Simulation summary

4H-carborundum, scandium–carbon complex (Sc_Si–C_i), 4H polytype, charge 0, spin 1/2, on the quasi-cubic site of Si, about Cs symmetry, nucleus: Sc with 6 C at 2.09 to 2.61 Å, part of the defect, 2.34 Å from the atom with the most spin by hybrid DFT (HSE06) (remark: transition-metal guests' couplings missed their lab check) -> weakest principal component of the scandium-45 hyperfine interaction -16.5 MHz, intermediate-magnitude principal value of the ⁴⁵Sc hyperfine tensor -34.5 MHz, principal ⁴⁵Sc hyperfine coupling constant (largest in magnitude) -47.1 MHz, ⁴⁵Sc contact hyperfine coupling due to core spin polarization -19.5 MHz
alpha-aluminium oxide, fluorine–hafnium complex (FO–HfAl), defect charge -1, electron spin 1/2, point symmetry ~C1 by hybrid DFT (HSE06) -> total spin population on the Al atoms 0.20 electrons, total spin population on the F atoms 0.07 electrons, total spin population on the Hf atoms 0.51 electrons, total spin population on the O atoms 0.22 electrons
ligand-exchange equilibrium [La(H2O)9]³⁺ + SO4²⁻ ⇄ [La(SO4)(H2O)8]⁺ + H2O in aqueous medium, ligand, in any protonation state: sulfate by r2SCAN-D4/SMD//B3LYP-D4 with 12 explicit outer waters (remark: the same calculation in ωB97M-V/SMD missed its lab check; the method's mean absolute error on like measurements is 2.9 log units) -> log K for binding at 25 °C 4.9
beta-trisilicon tetranitride [P6_3/m, #176], strontium incorporated on the silicon sublattice (SrSi), q = -2, Sr relaxed off-site to a vacancy–interstitial-like geometry, no electron–phonon scattering, defect density 1e20 cm⁻³ by HSE06 (partly with r2SCAN force constants) + T-matrix and Boltzmann transport (remark: the same calculation in r2SCAN missed its lab check on dopants that give free carriers; this method makes the pure crystal's conductivity far too high) -> average mass-only phonon-defect scattering rate at 2 THz 0.69 ns⁻¹, average mass-only phonon-defect scattering rate at 3 THz 5.9 ns⁻¹, average mass-only phonon-defect scattering rate at 4 THz 20 ns⁻¹, average mass-only phonon-defect scattering rate at 6 THz 140 ns⁻¹, average mass-only phonon-defect scattering rate at 8 THz 87 ns⁻¹, average mass-only phonon-defect scattering rate at 12 THz 58 ns⁻¹
a single Al adatom on Al(111) with Bi in a quarter of its top layer by r2SCAN+rVV10 (remark: this method missed its lab check on metal adatoms; the added element's arrangement is assumed; one such structure, met by chance) -> adsorption energy vs. the gas-phase atom in the incorporated or restructured geometry -4.032 eV
a Si dangling bond (backed by two N and one O) with Al in place of the Si near the interface of SiO2 on Si3N4, 0.7 Å into the amorphous Si3N4 from interface 2 by DFT (r2SCAN) (remark: one site in one model; shallow levels aren't counted; includes a wider rearrangement of the stack) -> thermodynamically stable charge state with E_F at the valence band maximum of amorphous Si3N4 0.00 e, equilibrium charge state at E_F = E_C in a-Si3N4 -1 e
otherwise clean InP(110) surface, reaction Cl* + H* → HCl(g) (recombinative desorption) at two top atoms that face each other across a trough (In-Cl and P-H), cell cross-section 1.47 nm² parallel to the surface by transition-state theory on rev-vdW-DF2//r2SCAN+rVV10 (remark: r2SCAN+rVV10 missed its lab check on barriers; the products lie above the transition state; the saddle may be that of another motion) -> base-10 logarithm of the barrier-crossing rate constant in s⁻¹ at 400 °C 6.7, base-10 logarithm of the barrier-crossing rate constant in s⁻¹ at 550 °C 8.0, base-10 logarithm of the barrier-crossing rate constant in s⁻¹ at 700 °C 8.9
Si0.5Ge0.5(100)-(2×1), one H per dimer atom, with 4.9 HCl nm⁻² adsorbed, simulation cell with a 1.23 nm² cross-section parallel to the surface by HSE06//r2SCAN+rVV10 (remark: a rebuilt layer, which a real surface needn't reach; one random arrangement of the alloy; r2SCAN+rVV10 missed its lab check on level shifts) -> ΔV_vac relative to the unmodified surface, referenced to the bulk-like potential in the slab interior 0.57 eV
cubic Y2O3 [Ia-3], F on O's site next to Si on Y's site, charge +2, C1 symmetry, local vibrational mode: the 2nd highest of 4 by PBEsol at r2SCAN's lattice (remark: its lab check passed, but had no case like this) -> mode frequency (harmonic) 753 cm^-1
the reaction HfH(cyclo[CCHCHCHCH])(NH)Cl* → HfH(NH)Cl* + cyclo[CCHCHCHCH]* on Hf/N-terminated HfN(100) by harmonic transition-state theory on RPBE//rev-vdW-DF2 (remark: the saddle has no imaginary mode on a rigid slab; an earlier saddle may be higher) -> log10 of the forward rate constant in s⁻¹ at 200 °C 0.6, log10 of the forward rate constant in s⁻¹ at 300 °C 2.7, log10 of the forward rate constant in s⁻¹ at 400 °C 4.2, log₁₀(k_−1/s⁻¹), reverse step, per site with θ = 1 for each reacting adsorbate, T = 300 °C 10.6
gaseous NbF4(NEtMe), name: (ethylmethylamido)tetrafluoroniobium by PBE0-D3(BJ)//ωB97X-D3(BJ) (remark: not checked against measurements) -> IP_vert 9.80 eV, vertical electron affinity 0.69 eV, AEA 1.53 eV, vertical detachment energy (VDE) of the anion 2.10 eV
Hf-doped 2H-MoTe2 (P63/mmc) with 4.17% of Mo sites substituted (5.4×10²⁰ cm⁻³), bulk layered, fixed cell of the undoped crystal (r2SCAN+rVV10), periodic neutral dopants, C2v site, SOC excluded by r2SCAN on r2SCAN+rVV10 geometries (remark: not checked against measurements; another form is close in energy, and other methods may prefer it; its carriers are neither clearly free nor bound) -> CBM energy of the doped crystal relative to the pristine CBM, after alignment at the host cores 0.030 eV, spectral weight retained by the conduction band edge 92 %, Hf character of the CBM 0.6 %, CBM exchange splitting ΔE_ex (minority − majority) 0.062 eV
the aqueous cleavage of the Zr-O bond of Zr(OH)F2-OZr(OH)3 (a cluster model of ZrO2) by H3PO4, 3 further explicit waters, etchant at 1 mol/L, a path on which the metal first binds the new group by r2SCAN-D4/SMD//B3LYP-D4 (remark: this method missed its lab check; the metal has fewer neighbors than in many solids, so may react far more easily than its film; the metal may hold too few waters; ωB97M-V's barriers on metals are below measured ones; forms with a further bridge, which can be much lower, were left out) -> Gibbs free energy of activation ΔG‡ at 25 °C for the greatest climb from the reactants or any previously reached minimum 50.4 kJ mol⁻¹, decadic logarithm of the Eyring–Polanyi rate per bond in s⁻¹ at 25 °C with etchant at 1 mol dm⁻³ 4.0
splitting of Ti(OH)F2-OTi(OH)3 (TiO2 model cluster) at the Ti–O bond by H2O2 (its O–O bond remaining unbroken) under aqueous conditions, 3 extra explicit H2O, [etchant] = 1 M, incoming ligand coordinates to the metal first by LC-ωPBE-D3(BJ)/SMD//B3LYP-D4 (remark: this method missed its lab check; the change with temperature is unreliable; the metal has fewer neighbors than in many solids, so may react far more easily than its film; the metal may hold too few waters; ωB97M-V's barriers on metals are below measured ones; forms with a further bridge, which can be much lower, were left out) -> decadic logarithm of the Eyring–Polanyi rate per bond in s⁻¹ at 80 °C with etchant at 1 mol dm⁻³ 7.4
a-InGaZnO (In:Ga:Zn = 3:1:1), H atom (neighbours Zn at 1.60 Å (which has 3 O), In at 2.25 Å (4 O); nearest O at 2.68 and 2.77 Å) at an O vacancy holding one H (charge -1; as H on metal; the missing O was bonded to 2 In and 2 Zn; nearest metals Zn at 1.7 Å, In at 2.2 Å, Zn at 2.3 Å, In at 2.6 Å and Zn at 3.7 Å) by LAK on r2SCAN geometries (remark: such values missed their lab check, which had only other elements; a learned potential made the glass; it may ionize in a larger cell; metals trap two of the electrons, and in HSE06 such forms are almost never as stable as charge +1) -> quadrupolar coupling C_Q(²H) 0.074 MHz, asymmetry parameter of the nuclear quadrupole interaction 0.05
a-InGaZnO (In:Ga:Zn = 2:1:3), Zn atom (bonded to 5 O at 1.92 to 2.20 Å), pristine, quenched model 6 by r2SCAN with semicore states (remark: such values missed their lab check; a learned potential made the glass; the sign means little, as η is near 1) -> ⁶⁷Zn C_Q 27.9 MHz
non-crystalline In-Zn oxide of metal composition In:Zn = 1:5, O atom (bonded to 2 In and 2 Zn; 3.12 Å from the defect) at two interstitial H from a split H2 (charge 0; as one H on metal and a hydroxyl; the metals nearest to either H are Zn at 1.7 Å, Zn at 1.7 Å, Zn at 2.3 Å, Zn at 2.4 Å and Zn at 2.6 Å) by DFT (r2SCAN) (remark: such values missed their lab check; a learned potential made the glass) -> electric quadrupole coupling constant C_Q of the O-17 nucleus 2.56 MHz, asymmetry parameter of the nuclear quadrupole interaction 0.82
bare rutile TiO2(110), ordered monolayer of the carboxylic acid C19H38O2 (R-COOH → RCOO* + H*, R = octadecyl, H* on a surface anion), 5.23 molecules per nm², 2 per cell by r2SCAN+rVV10 on rev-vdW-DF2 geometries (remark: not checked against measurements; sensitive to the slab's thickness; not every molecule is bonded to the surface; protons moved, so the layer isn't quite the equation's product) -> reaction energy per molecule relative to the uncoated surface and gas-phase molecules (negative = favorable) -2.92 eV
C diffusion along the fcc-Cu (001) Σ5 twist grain boundary by RPBE (remark: the same calculation in r2SCAN missed its lab check) -> segregation energy relative to the most stable site in bulk Cu (negative = favourable) -0.60 eV
gas-phase silylation reaction IrCl3 + SiHCl3 → Ir(SiCl3)Cl2 + HCl by ωB97X-D3(BJ) -> length of the newly formed Ir–Si bond in the first product 2.30 angstrom, Mayer bond index for the Ir-Si bond formed in the first product 1.03, partial atomic charge (Hirshfeld) on Ir in product 1 0.18 e, newly formed H–Cl bond distance in product 2 1.28 angstrom, H–Cl Mayer bond order in the second product (new bond) 0.99
diamond cubic Si [Fd-3m], Au on Si's site next to interstitial Cr, charge 0, spin 3/2, about C3v symmetry by r2SCAN on HSE06 geometries (remark: may be spin-contaminated; sensitive to the k-mesh) -> total spin population on the Au atoms -0.18 electrons, total spin population on the Cr atoms 3.41 electrons, total spin population on the Si atoms -0.22 electrons
hexagonal germanium oxide, hydrogen–hydrogen complex (H_i–H_i), charge state 0 by DFT (r2SCAN) -> Ge Bader charge averaged over 2 atoms located 3.1 Å from the center of the defect 2.52 e, Bader atomic charge at a single Ge site (distance to defect centre: 3.6 Å) 2.52 e, O Bader charge averaged over 2 atoms located 4.6 Å from the center of the defect -1.26 e, Bader atomic charge at a single O site (distance to defect centre: 5.0 Å) -1.26 e
the aqueous cleavage of the Si-C bond of Si(OH)F2-CH2SiH3 (a cluster model of SiC or SiCO) by two HF, 3 further explicit waters, etchant at 1 mol/L, its parts already together, associative path by ωB97M-V/SMD//B3LYP-D4 (remark: this method missed its lab check; B3LYP-D4 and ωB97M-V disagree, so the saddle may be misplaced) -> Gibbs free energy of activation ΔG‡ at 25 °C for the greatest climb from the reactants or any previously reached minimum 132.7 kJ mol⁻¹, log10(k_Eyring/s⁻¹) per bond at 25 °C with 1 mol/L pre-associated etchant -10.5
ZrO2 (polar orthorhombic Pca2₁) doped with Sc on 12.5% of the cation sublattice and charge-balanced by vacancies on 3.12% of O sites, epitaxially strained to the (001) plane of the polar phase at -2% biaxial strain, in its own lowest-energy orientation, single Zr28Sc4O62 SQS by HSE06 on r2SCAN+rVV10 geometries (remark: not checked against measurements; the polar phase is strongly distorted) -> energy referenced to the polar Pca21 film -23.0 meV per formula unit